{"compound": "ScMg₂Rh₃", "space_group": "P4/mmm", "method": "r2SCAN", "bulk modulus [GPa]": 134}
{"compound": "BaCu₂Al₃", "space_group": "P6/mmm", "method": "r2SCAN", "bulk modulus [GPa]": 75}
{"compound": "MgHgZn2Se4", "space_group": "I-4", "method": "DD-RSH-CAM with spin-orbit coupling", "theoretical excess of the least direct gap over the band gap by DD-RSH-CAM [eV]": 0.00}
{"compound": "monoclinic aluminum niobate", "method": "r2SCAN", "mean electron mass [m_e]": 1.53}
{"compound": "Al₂GeS", "space_group": "I-42d", "method": "r2SCAN+rVV10", "net moment [μB/atom]": 0.00}
{"compound": "polonium dioxide", "space_group": "Fm-3m", "method": "r2SCAN", "shear modulus [GPa]": 83, "Young's modulus [GPa]": 217}
{"compound": "wurtz-stannite Cu₂MgSiS₄", "method": "r2SCAN+U", "density [g/cm³]": 3.39, "expt.": "density = 3.392 g/cm³ (orthorhombic, from X-ray cell)"}
{"compound": "YWN3", "space_group": "C2/c", "method": "HSE06+D3", "theoretical band gap [eV]": 3.53}
{"compound": "Cu2CdSiTe2S2", "space_group": "C2", "method": "r2SCAN", "net moment [μB/atom]": 0.00}
{"compound": "ordered ZnSe₀.₇₅S₀.₂₅", "space_group": "P-43m", "system": "temperature: 300, mass of: S, mass: 79.0", "method": "Boltzmann equation in the hybrid HSE06, with S's mass set to 79", "mean lattice thermal conductivity at 300 K by the Boltzmann equation in HSE06, with one element's mass changed [W/(m K)]": 16.44, "lattice thermal conductivity in its best direction at 300 K by the Boltzmann equation in HSE06, with one element's mass changed [W/(m K)]": 16.44, "lattice thermal conductivity in its worst direction at 300 K by the Boltzmann equation in HSE06, with one element's mass changed [W/(m K)]": 16.44, "ratio of the best direction's lattice thermal conductivity to the worst's at 300 K by the Boltzmann equation in HSE06, with one element's mass changed": 1.00, "mean lattice thermal conductivity with one isotope of each element at 300 K by the Boltzmann equation in HSE06, with one element's mass changed [W/(m K)]": 17.30, "mean width of the phonons, as a share of their frequency, at 300 K by the Boltzmann equation in HSE06, with one element's mass changed [%]": 0.90}
{"compound": "MgScAlO₄", "space_group": "P2₁/m", "method": "HSE06", "theoretical least direct gap [eV]": 6.14}
{"compound": "ordered Hg₀.₅Zn₀.₅S", "space_group": "R3m", "method": "Boltzmann equation in r2SCAN", "share of the lattice thermal conductivity that is tunnelling between modes at 300 K by the Boltzmann equation in r2SCAN [%]": 5.94, "ratio of the lattice thermal conductivity in r2SCAN at 300 K in the best direction to that in the worst": 1.69, "lattice thermal conductivity in r2SCAN at 300 K in the worst direction [W/(m K)]": 1.18, "mean width of the phonons, as a share of their frequency, in r2SCAN at 300 K [%]": 4.6, "mean lattice thermal conductivity at 300 K by the Boltzmann equation in r2SCAN [W/(m K)]": 1.72}
{"compound": "YTiNbO₆", "space_group": "P2₁/c", "method": "r2SCAN", "density [g/cm³]": 5.12, "energy above competing phases [meV/atom]": 7, "cohesive energy [eV/atom]": 7.00}
{"compound": "Ca₂Ru₃O₈", "space_group": "C2/m", "system": "(3 1 -1) slab", "method": "r2SCAN", "surface energy [J/m2]": 1.11}
{"compound": "Gd3FeO6", "space_group": "Cmc21", "method": "r2SCAN", "remark": "without LO-TO splitting", "top optical phonon [cm-1]": 652}
{"compound": "LiBa₂RuO₆", "space_group": "Fm-3m", "method": "r2SCAN", "largest atomic moment [μB]": 0.55, "magnetisation [T]": 0.09, "size of the spin polarisation at Fermi level [%]": 96, "lead of parallel spins over the best other order [meV per magnetic atom]": 16}
{"compound": "InAlN2", "space_group": "Pmc21", "system": "(010) surface", "method": "r2SCAN", "ionization energy [eV]": 5.23}
{"compound": "Zr₅Al₃N", "space_group": "P6₃/mcm", "system": "wavelength: 920, thickness: 10", "method": "r2SCAN, for the best-conducting or the mean polarisation", "remark": "above a zero of ε1 at 1.12 eV that is too damped to count", "energy of the lowest plasmon for the best-conducting or the mean polarisation [eV]": 16.05}
{"compound": "Hg₂SnS₄", "space_group": "I-42m", "method": "r2SCAN+rVV10", "theoretical least direct gap [eV]": 1.09}
{"compound": "Cs₂TlMoF₆", "space_group": "Fm-3m", "system": "(1 1 1) slab", "method": "r2SCAN+U", "surface energy [J/m2]": 0.22}
{"compound": "Ca₂Au₃Ga₂", "space_group": "Cmcm", "system": "(1 1 1) slab", "method": "r2SCAN", "work function [eV]": 3.34}
{"compound": "Mo3Sb2O12", "space_group": "P21/c", "method": "HSE06", "static permittivity": 15.6}
{"compound": "Ba4Ir3O10", "space_group": "Cmce", "method": "Meep, on r2SCAN", "wire-grid extinction ratio at 248 nm [dB]": 16.3, "wire-grid transmittance at 248 nm [%]": 58}
{"compound": "Mg₇Si₈O₂₂(O₂)", "space_group": "C2/m", "method": "r2SCAN", "energy of formation [eV/atom]": -2.94}